Computed values

r²SCAN+SOC predicts that a Se-on-Bi substitution in Sc2SbBi (Pbcm) (1-in-8 replacement) has a density of states within about 0.4 eV of the Fermi level of 0.308 states/eV per atom.
HSE predicts that the (11-20) surface of InGa3N2As2 (R3m) (7.2 Å slab) has a calculated smallest direct gap of 1.079 eV.
GGA-PBEsol predicts that a neutral vacant Y site in CaLa9Y2 (P4/mmm) (relative to the pure elements, supercell of 24 atoms) has a formation energy of 1.6 eV.
HSE predicts that SrCaMg4Pt2 (Pm) has a calculated band gap of 0.0 eV.
MACE-MPA-0 (machine-learned potential) gives Ni2CuSn (Pmmm) a bulk modulus of 144 GPa.
r²SCAN+D3(BJ) predicts that a Br-on-Te substitution (site 1 of 4) in In8Te4Se3S (P3m1) (1-in-12 replacement) has a lattice constant a of 4.164 Å, a lattice constant c of 34.43 Å, a mean distance from the doped site to its 3 nearest neighbours of 2.840 Å and a change in volume per atom of 0.272 %.
r²SCAN gives a neutral Ag interstitial in KAgRuCl6 (P312) (27-atom cell) a net spin moment of the cell of 5 μB and a largest spin moment on one atom of 1.103 μB.
PBE0 predicts that In4Ga2P5As (Cm) has a calculated widest gap near the Fermi level of 1.940 eV and a calculated gap between filled and empty levels of 1.940 eV.
HSE predicts that a thin (100)-oriented layer of Au4Ag5In (film thickness ~7 Å, plane indexed on the ordered lattice, Pt replacing the outermost Ag atoms) (remark: doubtful) has a density of states within about 0.2 eV of the Fermi level of 0.211 states/eV per atom.
DFT-LDA gives an isolated sheet of antimony phosphide (P-1) (4L) (remark: doubtful) a work function of 4.7 eV.
GGA-PBEsol predicts that a W-on-Ti substitution (6-fold site) in Ti2Ni (Fd-3m) (1-in-16 replacement) has a lattice constant a of 11.15 Å, a mean distance from the doped site to its 6 nearest neighbours of 2.484 Å and a change in volume per atom of 0.039 %.
MACE-MPA-0 (machine-learned potential) predicts that hafnium germanate (P-42_1m) (remark: without LO-TO splitting) has a highest zone-center phonon of 780 cm⁻¹.
GGA-PBEsol gives an Y-on-Sn substitution in CZTSe (I-42m) (1-in-4 replacement) a substitution energy of -2.5 eV.
r²SCAN gives the (010) surface of Hf2RuSi2 (C2/m) (8.0 Å film) a surface energy of 2.6 J/m².
GGA-PBEsol predicts that La2SeS3 (Pc) has a formation energy of -1.9 eV per atom.
GGA-PBEsol predicts that neutral interstitial N in Ti5O (C2/c) (supercell of 36 atoms, under titanium-rich conditions) has a formation energy of -4.1 eV.